Hf4Nb3C7 [C2/m, monoclinic] by PBEsol → formation energy -0.9 eV/atom